Simulation summary

1. (Zn, Hf)-codoped w-AlN with Zn on 16.7% and Hf on 16.7% of cation sites, (0001) film at +3% biaxial strain, one quasi-random Al32Zn8Hf8N48 cell, single domain: PBEsol (remark: not checked against measurements) piezoelectric constant e33 3.23 C/m², piezoelectric constant e31 -0.53 C/m², piezoelectric constant e15 -0.13 C/m², piezoelectric constant e31,f of a clamped film -2.66 C/m²
2. polar orthorhombic (Pca21) ZrO2 with Si on 6.25% of the cation sites, (111) film at -1% biaxial strain, one quasi-random Zr30Si2O64 cell, single domain, axis 1 the long one and 3 along the polarization as counted from fluorite: r2SCAN (remark: not checked against measurements; the polar phase is strongly distorted) piezoelectric constant e33 -1.75 C/m², piezoelectric constant e31 -1.67 C/m², piezoelectric constant e32 -1.82 C/m², piezoelectric constant e15 -0.26 C/m², piezoelectric constant e24 0.88 C/m²
3. polar orthorhombic (Pca21) HfO2 with Er on 6.25% of the cation sites and compensating vacancies on 1.56% of the O sites, (111) film at +2% biaxial strain, one quasi-random Hf30Er2O63 cell, single domain, axis 1 the long one and 3 along the polarization as counted from fluorite: r2SCAN (remark: not checked against measurements) piezoelectric constant e33 -1.47 C/m², piezoelectric constant e31 -3.04 C/m², piezoelectric constant e32 -1.88 C/m², piezoelectric constant e15 -0.51 C/m², piezoelectric constant e24 0.59 C/m²
4. (Li, P)-codoped w-AlN with Li on 8.33% and P on 8.33% of cation sites, stress-free, one quasi-random Al40Li4P4N48 cell, single domain: r2SCAN (remark: not checked against measurements) piezoelectric constant e33 1.18 C/m², piezoelectric constant e31 -0.51 C/m², piezoelectric constant e15 -0.25 C/m², piezoelectric constant e31,f of a clamped film -0.90 C/m²
5. strontium-doped wurtzite ZnO (16.7% of cation sites), stress-free, one quasi-random Zn40Sr8O48 cell, single domain: HSE06 (remark: not checked against measurements) piezoelectric constant e33 1.23 C/m², piezoelectric constant e31 -0.59 C/m², piezoelectric constant e15 -0.43 C/m², piezoelectric constant e31,f of a clamped film -1.27 C/m²
6. indium-doped wurtzite AlN (33.3% of cation sites), (0001) film at +2% biaxial strain, one quasi-random Al32In16N48 cell, single domain: PBEsol (remark: not checked against measurements) piezoelectric constant e33 1.66 C/m², piezoelectric constant e31 -0.49 C/m², piezoelectric constant e15 -0.28 C/m², piezoelectric constant e31,f of a clamped film -1.08 C/m²
7. scandium-doped wurtzite GaN (8.33% of cation sites), (0001) film at -3% biaxial strain, one quasi-random Ga44Sc4N48 cell, single domain: PBEsol (remark: not checked against measurements) piezoelectric constant e33 0.47 C/m², piezoelectric constant e31 -0.68 C/m², piezoelectric constant e15 -0.46 C/m², piezoelectric constant e31,f of a clamped film -0.82 C/m²
8. Pca2_1 Hf0.5Zr0.5O2:(Al,Ga) with 3.12% Al and 3.12% Ga on the cation sublattice and 1.56% charge-compensating V_O on the O sublattice, stress-free, one quasi-random Hf15Zr15AlGaO63 cell, single domain, axis 1 the long one and 3 along the polarization as counted from fluorite: r2SCAN+rVV10 (remark: not checked against measurements) piezoelectric constant e33 -1.42 C/m², piezoelectric constant e31 -1.75 C/m², piezoelectric constant e32 -1.66 C/m², piezoelectric constant e15 -0.30 C/m², piezoelectric constant e24 0.97 C/m²
9. gadolinium-doped wurtzite Al0.67Sc0.33N (16.7% of cation sites), stress-free, one quasi-random Al24Sc16Gd8N48 cell, single domain: HSE06 (remark: not checked against measurements) piezoelectric constant e33 2.69 C/m², piezoelectric constant e31 -0.76 C/m², piezoelectric constant e15 -0.25 C/m², piezoelectric constant e31,f of a clamped film -2.69 C/m²
10. wurtzite GaN with In on 33.3% of the cation sites, (0001) film at -1% biaxial strain, one quasi-random Ga32In16N48 cell, single domain: r2SCAN+rVV10 (remark: not checked against measurements) piezoelectric constant e33 0.85 C/m², piezoelectric constant e31 -0.60 C/m², piezoelectric constant e15 -0.42 C/m², piezoelectric constant e31,f of a clamped film -0.86 C/m²
11. Al-doped polar orthorhombic (Pca2_1) Hf0.5Zr0.5O2 with Al on 6.25% of cation sites, compensating vacancies on 1.56% and uncompensated vacancies on 3.12% of the O sites, stress-free, one quasi-random Hf15Zr15Al2O61 cell, single domain, axis 1 the long one and 3 along the polarization as counted from fluorite: r2SCAN (remark: not checked against measurements) piezoelectric constant e33 -1.50 C/m², piezoelectric constant e31 -2.17 C/m², piezoelectric constant e32 -1.31 C/m², piezoelectric constant e15 -0.41 C/m², piezoelectric constant e24 0.91 C/m²
12. polar orthorhombic (Pca21) ZrO2 with Y on 12.5% of the cation sites, Ti on 6.25% of the cation sites and compensating vacancies on 3.12% of the O sites, stress-free, one quasi-random Zr26Y4Ti2O62 cell, single domain, axis 1 the long one and 3 along the polarization as counted from fluorite: r2SCAN (remark: not checked against measurements; the polar phase is strongly distorted) piezoelectric constant e33 -0.50 C/m², piezoelectric constant e31 -0.63 C/m², piezoelectric constant e32 -0.63 C/m², piezoelectric constant e15 -0.01 C/m², piezoelectric constant e24 0.83 C/m²
13. yttrium-doped wurtzite AlN (8.33% of cation sites), (0001) film at -1% biaxial strain, one quasi-random Al44Y4N48 cell, single domain: r2SCAN (remark: not checked against measurements) piezoelectric constant e33 1.47 C/m², piezoelectric constant e31 -0.70 C/m², piezoelectric constant e15 -0.41 C/m², piezoelectric constant e31,f of a clamped film -1.19 C/m²
14. polar orthorhombic (Pca21) Hf0.5Zr0.5O2 with Ge on 6.25% of the cation sites, (001) film at -3% biaxial strain, one quasi-random Hf15Zr15Ge2O64 cell, single domain, axis 1 the long one and 3 along the polarization as counted from fluorite: LDA (remark: not checked against measurements; functionals disagree widely) piezoelectric constant e33 -0.81 C/m²
15. Gd-substituted polar orthorhombic ZrO2 with Gd on 6.25% of cation sites and 1.56% of the O sites vacant to compensate it, (111) film at -2% biaxial strain, one quasi-random Zr30Gd2O63 cell, single domain, axis 1 the long one and 3 along the polarization as counted from fluorite: r2SCAN+rVV10 (remark: not checked against measurements; the polar phase is strongly distorted) piezoelectric constant e33 -0.01 C/m², piezoelectric constant e31 0.70 C/m², piezoelectric constant e32 -0.76 C/m², piezoelectric constant e15 0.25 C/m², piezoelectric constant e24 1.13 C/m²
16. wurtzite Zn0.67Mg0.33O with Al on 4.17% of the cation sites and compensating vacancies on 2.08% of the cation sites, stress-free, one quasi-random Zn29Mg16Al2O48 cell, single domain: LDA (remark: not checked against measurements) piezoelectric constant e33 1.50 C/m², piezoelectric constant e31 -0.67 C/m², piezoelectric constant e15 -0.48 C/m², piezoelectric constant e31,f of a clamped film -1.51 C/m²
17. wurtzite AlN with Zn on 8.33% of the cation sites and Ti on 8.33% of the cation sites, (0001) film at +3% biaxial strain, one quasi-random Al40Zn4Ti4N48 cell, single domain: LDA (remark: not checked against measurements) piezoelectric constant e33 2.83 C/m², piezoelectric constant e31 -0.50 C/m², piezoelectric constant e15 -0.13 C/m², piezoelectric constant e31,f of a clamped film -2.01 C/m²
18. Mg-substituted polar orthorhombic HfO2 with Mg on 6.25% of cation sites and 3.12% of the O sites vacant to compensate it, (001) film at +2% biaxial strain, one quasi-random Hf30Mg2O62 cell, single domain, axis 1 the long one and 3 along the polarization as counted from fluorite: r2SCAN (remark: not checked against measurements) piezoelectric constant e33 -1.39 C/m², piezoelectric constant e31 -2.49 C/m², piezoelectric constant e32 -1.44 C/m², piezoelectric constant e15 -0.41 C/m², piezoelectric constant e24 0.41 C/m²
19. polar orthorhombic (Pca21) HfO2 with Zr on 50% of the cation sites, stress-free, one quasi-random Hf16Zr16O64 cell, single domain, axis 1 the long one and 3 along the polarization as counted from fluorite: HSE06 (remark: not checked against measurements) piezoelectric constant e33 -1.35 C/m², piezoelectric constant e31 -1.92 C/m², piezoelectric constant e32 -1.59 C/m², piezoelectric constant e15 -0.31 C/m², piezoelectric constant e24 0.59 C/m²
20. Mg-substituted polar orthorhombic Hf0.5Zr0.5O2 with Mg on 3.12% of cation sites and 1.56% of the O sites vacant to compensate it, (111) film at -3% biaxial strain, one quasi-random Zr16Hf15MgO63 cell, single domain, axis 1 the long one and 3 along the polarization as counted from fluorite: r2SCAN+rVV10 (remark: not checked against measurements) piezoelectric constant e33 -2.23 C/m², piezoelectric constant e31 -0.95 C/m², piezoelectric constant e32 -1.87 C/m², piezoelectric constant e15 -0.13 C/m², piezoelectric constant e24 0.77 C/m²
21. Ti-doped polar orthorhombic Hf0.5Zr0.5O2 (Pca2₁) with Ti on 12.5% of cation sites, stress-free, one quasi-random Hf14Zr14Ti4O64 cell, single domain, axis 1 the long one and 3 along the polarization as counted from fluorite: LDA (remark: not checked against measurements; functionals disagree widely) piezoelectric constant e33 -1.85 C/m²
22. wurtzite AlN with Be on 8.33% of the cation sites and Hf on 8.33% of the cation sites, stress-free, one quasi-random Al40Be4Hf4N48 cell, single domain: r2SCAN (remark: not checked against measurements) piezoelectric constant e33 1.64 C/m², piezoelectric constant e31 -0.70 C/m², piezoelectric constant e15 -0.25 C/m², piezoelectric constant e31,f of a clamped film -1.31 C/m²
23. Sr-substituted polar orthorhombic Hf0.5Zr0.5O2 with Sr on 3.12% of cation sites and 1.56% of the O sites vacant to compensate it, (001) film at +2% biaxial strain, one quasi-random Zr16Hf15SrO63 cell, single domain, axis 1 the long one and 3 along the polarization as counted from fluorite: PBEsol (remark: not checked against measurements) piezoelectric constant e33 -2.01 C/m², piezoelectric constant e31 -2.76 C/m², piezoelectric constant e32 -1.99 C/m², piezoelectric constant e15 -0.57 C/m², piezoelectric constant e24 0.46 C/m²
24. Lu-substituted polar orthorhombic HfO2 with Lu on 6.25% of cation sites and 1.56% of the O sites vacant to compensate it, stress-free, one quasi-random Hf30Lu2O63 cell, single domain, axis 1 the long one and 3 along the polarization as counted from fluorite: LDA (remark: not checked against measurements) piezoelectric constant e33 -1.34 C/m², piezoelectric constant e31 -1.03 C/m², piezoelectric constant e32 -1.26 C/m², piezoelectric constant e15 -0.11 C/m², piezoelectric constant e24 0.69 C/m²
25. polar Pca2₁ ZrO2 with cation-site fractions of 6.25% Sr and 6.25% Mo, stress-free, one quasi-random Zr28Sr2Mo2O64 cell, single domain, axis 1 the long one and 3 along the polarization as counted from fluorite: PBEsol (remark: not checked against measurements; functionals disagree widely) piezoelectric constant e33 -2.32 C/m²
26. wurtzite GaN with Sc on 16.7% of the cation sites, (0001) film at +2% biaxial strain, one quasi-random Ga40Sc8N48 cell, single domain: LDA (remark: not checked against measurements) piezoelectric constant e33 1.74 C/m², piezoelectric constant e31 -0.38 C/m², piezoelectric constant e15 -0.20 C/m², piezoelectric constant e31,f of a clamped film -1.10 C/m²
27. polar Pca2₁ ZrO2 with cation-site fractions of 6.25% Y and 6.25% Ta, (001) film at +2% biaxial strain, one quasi-random Zr28Y2Ta2O64 cell, single domain, axis 1 the long one and 3 along the polarization as counted from fluorite: LDA (remark: not checked against measurements) piezoelectric constant e33 -2.36 C/m², piezoelectric constant e31 -2.33 C/m², piezoelectric constant e32 -1.93 C/m², piezoelectric constant e15 -0.44 C/m², piezoelectric constant e24 0.64 C/m²
28. wurtzite GaN:Hf with 12.5% cation-site substitution and 4.17% of cation sites vacant for charge compensation, stress-free, one quasi-random Ga40Hf6N48 cell, single domain: r2SCAN+rVV10 (remark: not checked against measurements) piezoelectric constant e33 1.44 C/m², piezoelectric constant e31 -0.38 C/m², piezoelectric constant e15 -0.26 C/m², piezoelectric constant e31,f of a clamped film -0.89 C/m²
29. scandium-doped wurtzite AlN (27.1% of cation sites), (0001) film at +1% biaxial strain, one quasi-random Al35Sc13N48 cell, single domain: r2SCAN (remark: not checked against measurements) piezoelectric constant e33 2.49 C/m², piezoelectric constant e31 -0.66 C/m², piezoelectric constant e15 -0.18 C/m², piezoelectric constant e31,f of a clamped film -2.10 C/m²
30. Ce-doped polar orthorhombic ZrO2 (Pca2₁) with Ce on 6.25% of cation sites, (001) film at -1% biaxial strain, one quasi-random Zr30Ce2O64 cell, single domain, axis 1 the long one and 3 along the polarization as counted from fluorite: r2SCAN (remark: not checked against measurements) piezoelectric constant e33 -1.22 C/m², piezoelectric constant e31 -1.36 C/m², piezoelectric constant e32 -1.86 C/m², piezoelectric constant e15 -0.14 C/m², piezoelectric constant e24 0.80 C/m²
31. (Li, B)-codoped w-ZnO with Li on 16.7% and B on 16.7% of cation sites, stress-free, one quasi-random Zn32Li8B8O48 cell, single domain: LDA (remark: not checked against measurements) piezoelectric constant e33 1.20 C/m², piezoelectric constant e31 -0.52 C/m², piezoelectric constant e15 -0.39 C/m², piezoelectric constant e31,f of a clamped film -1.15 C/m²
32. Gd-substituted polar orthorhombic HfO2 with Gd on 12.5% of cation sites and 3.12% of the O sites vacant to compensate it, stress-free, one quasi-random Hf28Gd4O62 cell, single domain, axis 1 the long one and 3 along the polarization as counted from fluorite: PBEsol (remark: not checked against measurements) piezoelectric constant e33 -0.71 C/m², piezoelectric constant e31 -0.08 C/m², piezoelectric constant e32 -1.02 C/m², piezoelectric constant e15 0.25 C/m², piezoelectric constant e24 0.69 C/m²